DFT results

With r2SCAN on HSE06 geometries, we obtain for substitutional F on the O site next to substitutional N on the O site in rock-salt MgO (charge +1, spin 1/2, about C2 symmetry, nucleus: O with 6 Mg at 2.08 to 2.15 Å, 2.92 Å from the atom with the most spin, mean of 2 alike) (remark: in a test radical the isotropic part was over 25% off the all-electron value) a ¹⁷O isotropic hyperfine coupling constant of -9.24 MHz and a ¹⁷O dipolar hyperfine coupling T (A∥ = a_iso + 2T) of -6.15 MHz. With r2SCAN molecular dynamics, we obtain for one impact of a neutral 50 eV Ar atom on clean (0001)-oriented ruthenium surface (launched straight down at a 0 K slab, toward a spot 0.1 Å from the middle of the widest space between top atoms, on a line 1.46 Å from one top Ru and 1.58 Å from a second, depths counted down from the highest host atom, negative values lying above it) (remark: one trajectory, not a mean) a kinetic energy of the substrate at t = 185.6 fs of 12.61 eV and a kinetic energy of the substrate at t = 687.6 fs of 7.87 eV. Calculations on Hf0.5Zr0.5O2:(Y,P) in the polar Pca2₁ phase, on 3.12% and 3.12% of cation sites respectively (relaxed lattice parameters and positions (zero stress), one Hf15Zr15YPO64 SQS, no configurational averaging) with r2SCAN+rVV10 yield an effective coordination number of P of 4.0, an average bond length of P of 1.568 Å, an effective coordination number of O of 3.2 and an average bond length of O of 2.097 Å. With r2SCAN, we obtain for Zn on Ta's site in TaN [P-62m] (the lowest of the inequivalent sites, rich limits set by the pure elements or spontaneous vacancies, ignoring other compounds) (remark: not checked against measurements; may not be converged with the cell's size) a solution energy of Zn under Ta-rich conditions, relative to bulk Zn of 3.14 eV and a solution energy of Zn under N-rich conditions, relative to bulk Zn of 0.44 eV. Calculations on the reaction Ni(CH2CHCH2)(Cp)* → Ni(cyclo[CCHCHCHCH])(CH2CHCH2)* + H* on Ni/Si-terminated NiSi(111) precovered with 5.2 Cl per nm² (1.16 nm² of surface per periodic cell) with rev-vdW-DF2 (remark: the layer rearranges into a higher form than its reference, and a lower one may exist; the search may have missed a lower arrangement of the layer) yield a breaking C-H bond distance at the TS of 1.43 Å, an imaginary frequency of the transition state (magnitude, rigid slab) of 885 cm-1, a net QTAIM charge on the adsorbate in the transition state of -0.39 e and a zero-point vibrational energy correction to the forward reaction barrier of -0.16 eV. With r2SCAN, we obtain for substitutional In on the Ga site next to the N self-interstitial in wurtzite GaN (net magnetization 2 μB (q = +1), 1 μB (q = 0), metastable geometry for q = 0) (remark: the pair isn't bound at some charges; such barriers missed their lab check, and real ones can be far lower) a classical thermal barrier for electron capture from the 1D configuration-coordinate model, starting charge state +1 of 0.01 eV, an Eb (Marcus), electron capture, q = +1 of 0.00 eV and a Marcus-theory energy barrier to hole capture, initial charge 0 of 0.08 eV. With rev-vdW-DF2, we obtain for the band of the antisymmetric Si-O stretch of O bonded to two Si (one mode per cell) at the reacting site after the step O-H* + SiH3(NiPr2) → O-SiH3* + HNiPr2 on hydroxylated α-cristobalite SiO2(101) (single silanols, 4.9 OH/nm²) (cell covering 1.6 square nanometres) (remark: not checked against measurements; another conformer than in r2SCAN+rVV10; the product may have lower forms) an integrated IR absorption intensity per cell, polarised along the surface normal of 220 km/mol. With DD-r2SCAN, we obtain for substitutional Ru on the Cd site in cubic CdTe (total spin moment of 0 μB in the +2 charge state and 1 μB in the +1 charge state) an ε(2+/+) − Ev of 0.30 eV and an Ec − ε(2+/+) of 1.50 eV. With rev-vdW-DF2, we obtain for the reaction Si3H8* → SiH3SiH2SiH2* + H* on Si-terminated tetragonal WSi2(112) precovered with 4.8 CH3 per nm² (1.24 nm² of surface per periodic cell) (remark: this method missed its lab check on clean surfaces' barriers) a barrier height from the adsorbed reactant to the transition state of 0.81 eV, a reverse activation barrier from the separately adsorbed products of 0.82 eV, a transition-state energy relative to the gas-phase reactant of 0.44 eV and a ΔEa,app (covered − clean), with gas-phase reference states of 0.72 eV. With HISS, we obtain for a C-on-Si antisite defect next to substitutional Cl on the C site in 4H-CSi (hk pair with h on the C sublattice and k on the Si sublattice, net magnetic moment 1 μB when the charge is 0 and 0 μB when it is -1) (remark: the same atoms are lower as another defect; depends on the cell's size; such values missed their lab check) a reorganization energy in charge state 0, from the optimized geometry of charge state -1 of 0.64 eV, a mean number of phonons emitted (Huang–Rhys factor) on relaxing in charge state 0 from the charge -1 geometry of 9.7, an effective mode energy in charge state 0, one-dimensional 0/-1 configuration coordinate of 61 meV, a reorganization energy in charge state -1, from the optimized geometry of charge state 0 of 0.52 eV, a mean number of phonons emitted (Huang–Rhys factor) on relaxing in charge state -1 from the charge 0 geometry of 7.5 and an effective mode energy in charge state -1, one-dimensional 0/-1 configuration coordinate of 63 meV. Calculations on Ge on Al's site next to a vacancy of N in wurtzite AlN [P63mc] (charge -1, spin 1/2, about Cs symmetry, nucleus: N with 4 Al at 1.86 to 1.92 Å, 3.57 Å from the atom with the most spin, mean of 2 alike) with HSE06 (remark: this charge is never the stable one) yield an isotropic hyperfine parameter A_iso of ¹⁴N of 24.1 MHz, an axial part b of the ¹⁴N hyperfine interaction (A∥ = a_iso + 2b) of 2.78 MHz, a ¹⁴N NQCC of 0.25 MHz, a η_EFG of 0.71, a spin density integrated over the atom's Voronoi cell of 0.060 electrons and a Ns↑ − Ns↓ in the atom's PAW sphere of 0.008 electrons. Calculations on Ni impurity in Al3Nb [I4/mmm] (chemical potentials bounded by the elemental phases or spontaneous vacancy formation, competing compounds not considered) with r2SCAN (remark: this method missed its lab check) yield a Nb-rich equilibrium activation enthalpy of diffusion via V_Al, with its most stable site as the zero of energy of 3.74 eV and an equilibrium activation energy Q for diffusion via Al vacancies in the Al-rich limit, measured from its lowest-energy site of 5.27 eV. Calculations on anatase TiO2 (I41/amd) with Cl on 3.12% of the O sites (1.8×10²¹ cm⁻³) (periodic array of neutral dopants, at the undoped r2SCAN lattice, site symmetry m, no spin-orbit coupling) with HSE06 on r2SCAN geometries (remark: this method missed its lab check) yield a theoretical bandgap shift upon doping, measured between the host-like band edges of 0.062 eV. With harmonic transition-state theory on RPBE//rev-vdW-DF2, we obtain for AlF_ads → Al_ads + F_ads on the (100) surface of rhodium a log₁₀ of the forward rate constant kf (s⁻¹) at 200 °C of -11.2, a log₁₀ of the forward rate constant kf (s⁻¹) at 300 °C of -7.1, a log₁₀ of the forward rate constant kf (s⁻¹) at 400 °C of -4.1, a base-10 logarithm of the per-site reverse rate constant in s⁻¹ at 300 °C and unit coverages of 9.8 and a reactive sticking coefficient at 300 °C (log10) of 0.0. With transition-state theory on rev-vdW-DF2//r2SCAN+rVV10, we obtain for the reaction O-H* + SiHMe3 → O-SiMe3* + H2 (first ligand exchange) on hydroxylated α-Al2O3(0001), with 15.3 bridging OH per nm² (calculated in a cell of 1.37 square nanometers) (remark: r2SCAN+rVV10 missed its lab check on barriers) a log10(kf/s⁻¹) at 100 °C starting from the adsorbed pre-reaction complex of -7.3, a log10(kf/s⁻¹) at 200 °C starting from the adsorbed pre-reaction complex of -3.0, a log10(kf/s⁻¹) at 300 °C starting from the adsorbed pre-reaction complex of -0.2 and a log10(kf/s⁻¹) at 400 °C starting from the adsorbed pre-reaction complex of 1.7. With r2SCAN+rVV10, we obtain for the band of the antisymmetric Ge-H stretch of GeH3 bonded to Ge (2 modes per cell) at the reacting site after the step Ge2H6(g) → Ge2H5* + H* (at the two atoms of one dimer (bare Si and bare Si)) on H/Si(001)-(2×1) (fully covered apart from the reacting sites) (cell covering 2.4 square nanometres) (remark: not checked against measurements; the product may have lower forms) an integrated IR absorption intensity per cell, polarised along the surface normal of 72 km/mol. Calculations on the reaction Al(NH3)* + 3 F* → Al vacancy + AlF3(NH3)(g) at a top Al atom (originally bonded to 5 F) on amorphous form of AlF3 (simulation cell with a 1.39 nm² cross-section parallel to the surface) with HSE06-D3(BJ)//r2SCAN+rVV10 (remark: not checked against measurements; a state may be metastable; one site of one small amorphous model) yield an E_des of the etch product of 3.47 eV. Calculations on a free-standing 0.47 nm diameter [100] nanowire of Cu3Al [Pmmn] (with the a axis shorter than b, 6 atoms per repeat, as Al2Cu4) with RPBE on rescaled r2SCAN geometries (remark: not checked against measurements) yield an E − E_bulk per atom (0 K, μ of excess atoms set to that of metallic Al) of 0.893 eV atom⁻¹ and a nominal-area surface energy γ (0 K, excess atoms at the chemical potential of bulk Al metal) of 1.33 J/m². With DD-r2SCAN, we obtain for substitutional Au on the Sn site in tetragonal rutile O2Sn (total spin moment of 1 μB in the 0 charge state and 2 μB in the -1 charge state) (remark: the spin is unsure; such barriers missed their lab check, and real ones can be far lower) a classical thermal barrier for electron capture from the 1D configuration-coordinate model, starting charge state 0 of 0.00 eV, an Eb (Marcus), electron capture, q = 0 of 0.00 eV and a Marcus-theory energy barrier to hole capture, initial charge -1 of 0.69 eV. Calculations on an O atom (bonded to 1 In, 1 Ga and 1 Zn; 2.86 Å from the defect) at interstitial H (charge -1; as H on metal; nearest metals Ga at 1.6 Å, Zn at 1.8 Å, In at 2.5 Å, Zn at 2.7 Å and Ga at 3.1 Å) in amorphous multicomponent oxide with In, Ga and Zn cations in a mole ratio of 4:1:1 with HSE06 on r2SCAN geometries (remark: such values missed their lab check; a learned potential made the glass; usually not the lowest form at this charge; includes a lasting rearrangement of the glass) yield a ¹⁷O QCC (C_Q) of 4.12 MHz. With r2SCAN on HSE06 geometries, we obtain for substitutional Ir on the Ge site in rutile GeO2 (charge +1, spin 1, about D2h symmetry, nucleus: O with 3 Ge at 1.88 to 1.90 Å, 3.92 Å from the atom with the most spin, mean of 8 alike) (remark: in a test radical the isotropic part was over 25% off the all-electron value) a ¹⁷O isotropic hyperfine coupling constant of -1.13 MHz and a ¹⁷O dipolar hyperfine coupling T (A∥ = a_iso + 2T) of -0.71 MHz. With r2SCAN ΔSCF on r2SCAN+rVV10 geometries, we obtain for a surface Ti atom (bonded to 5 O, and to S of the adsorbate; 0.7 Å below the adsorbate-free surface's top heavy atom) beside intact adsorbed EtSH on bare TiO2 anatase (101) surface (surface coverage 0.86 nm⁻²) (remark: its lab check passed, but had no case like this; its calibration, in a metal, may not carry over; less sure for a transition metal in a compound) a BE(Ti 2p3/2) relative to E_vac of the surface prior to adsorption (single-line experimental calibration) of 463.28 eV. With r2SCAN on r2SCAN+rVV10 geometries, we obtain for a C atom (in C5O5W; bonded to O and W; one of 5 alike) of reacted W(CO)6 (split into C5O5W (on Ge) and CO (on Ge)) on bare Ge(100) in the p(2×2) buckled-dimer reconstruction (surface coverage 0.78 nm⁻²) (remark: other products may be lower; less sure, as electrons probably drifted into a level that the hole pulls down) a Bader charge on C in the core-hole state, including the charge of the hole of 0.24 e and a Bader electron gain ΔN of the adsorbate in response to core ionization (overestimates the transferred charge) of 0.36. With HSE06 on r2SCAN geometries, we obtain for an O atom (bonded to 3 Ga at 1.81 to 1.93 Å) in amorphous In-Ga oxide (In:Ga = 1:5) (defect-free, quenched sample 4) (remark: such values missed their lab check; a learned potential made the glass) a ¹⁷O QCC (C_Q) of 4.48 MHz. With HSE06, we obtain for a vacant O site near the interface of orthorhombic-phase Hf0.5Zr0.5O2(100) on amorphous Al2O3 (z = 1.3 Å into a-Al2O3 (z = 0 at interface 1), bonding neighbors: 3 Al) (remark: one site in one model) a total spin magnetic moment (q = +1) of 1 μB, a d_min(Al–Al) across the vacancy, q = +1 of 3.39 Å and a largest local magnetic moment by Hirshfeld analysis, on Al, charge state +1 of 0.47 μB. Calculations on the reaction SiH2Cl2* → SiHCl2* + H* on Ni-terminated δ-Ni2Si(100) (axes b < a < c) precovered with 5.7 Cl per nm² (1.05 nm² of surface per periodic cell) with rev-vdW-DF2 (remark: not checked against measurements; the layer rearranges into a higher form than its reference, and a lower one may exist) yield a reaction energy with each species adsorbed separately of -0.19 eV. With harmonic transition-state theory on RPBE//rev-vdW-DF2, we obtain for loss of one H atom from adsorbed CH2CH(CH2)NH2 to the surface, forming CH2CH(CH2)NH* and H*, on Al-terminated NiAl(100) a log₁₀ of the forward rate constant kf (s⁻¹) at 200 °C of 1.1, a log₁₀ of the forward rate constant kf (s⁻¹) at 300 °C of 3.2, a log₁₀ of the forward rate constant kf (s⁻¹) at 400 °C of 4.7 and a base-10 logarithm of the per-site reverse rate constant in s⁻¹ at 300 °C and unit coverages of -4.6. With ωB97M-V/C-PCM//B3LYP-D4, we obtain for H3PO4-induced splitting of Zr(OH)3-OZr(OH)3 (ZrO2 model cluster) at its Zr–O bond under aqueous conditions (2 additional explicit water molecules, 1 M etchant, pathway in which the metal first binds the incoming group) (remark: this method missed its lab check; includes the metal's uptake of water; the metal may hold too few waters; forms with a further bridge, which can be much lower, were left out) a relative Gibbs energy of the pre-reactive complex (25 °C, separated reactants as zero) of -76.1 kJ/mol, a G_rel of the 1st TS (forming Zr–O bond, 25 °C, zero at separated reactants) of -96.9 kJ/mol, a ΔG of the first intermediate (bond unbroken, new non-aqua ligand on the metal) vs. separated reactants at 25 °C of -133.5 kJ/mol, a Gibbs free energy change from the isolated reactants to the second transition state (hydrogen transfer) at 25 °C of -114.1 kJ/mol, a ΔG(IM2) relative to isolated reactants (bond unbroken, new metal-bound group other than H₂O, T = 25 °C) of -126.7 kJ/mol and a G(TS3, Zr-O forming) − G(separated reactants) at 25 °C of -143.7 kJ/mol. With r2SCAN, we obtain for 3C-SiC (F-43m) with Se on 6.25% of the C sites (3.0×10²¹ cm⁻³) (periodic array of neutral dopants, at the undoped r2SCAN lattice) (remark: not checked against measurements) an average linear lattice strain if the cell were allowed to relax of 1.389 %, a ratio of linear lattice strain to dopant concentration, ε/N of 4.59 Å3 and a theoretical lattice-strain component of ΔEg upon doping of 0.027 eV. Calculations on the transition state of the gas-phase ligand exchange Nb(N(CH3)2)5 + Si2H6 → NbH(N(CH3)2)4 + CH3N(CH3)SiH2SiH3 (on the singlet potential energy surface) with ωB97X-D3(BJ) yield a bond-forming Si···N distance of 2.30 Å and a Mayer bond order of the forming Si-N bond of 0.30. Calculations on substitutional C on the N site next to substitutional C on the N site in BN [F-43m] (charge -1, spin 1/2, about C2v symmetry, nucleus: B with 4 N at 1.55 to 1.57 Å, 3.05 Å from the atom with the most spin, mean of 4 alike) with PBEsol on HSE06 geometries yield an a_iso(¹¹B) of 0.95 MHz, a ¹¹B anisotropic hyperfine constant b (A∥ = a + 2b) of 0.72 MHz, a ¹¹B quadrupolar coupling constant CQ of -0.14 MHz and a spin density integrated over the atom's Voronoi cell of 0.004 electrons. Calculations on a C interstitial defect in cubic O3Sc2 with DD-RSH-CAM (remark: a lower state may be missing; the host's gap may be too wide; this method missed its lab check) yield an ε(-/2-) − Ev of 5.49 eV and an Ec − ε(-/2-) of 1.78 eV.